First-principles data

Calculations on Cs2Ag2VTe4 (space group C222) with r2SCAN+rVV10 yield a per-atom electron population of the occupied Cs(5p) states of 6.0, a Cs 5p-band center vs. E_F (occupied states) of -9.13 eV, a per-atom electron population of the occupied Ag(4d) states of 9.9, an Ag 4d-band center vs. E_F (occupied states) of -4.39 eV, a per-atom electron population of the occupied V(3d) states of 3.8 and a V 3d-band center vs. E_F (occupied states) of -1.88 eV. Calculations on MgHgI3 (space group C2/m) with r2SCAN+rVV10 yield a per-atom electron population of the occupied Hg(5d) states of 10, a centroid of the occupied Hg 5d PDOS (E_VBM = 0) of -6.06 eV, a per-atom electron population of the occupied I(5p) states of 5.6 and a centroid of the occupied I 5p PDOS (E_VBM = 0) of -1.89 eV.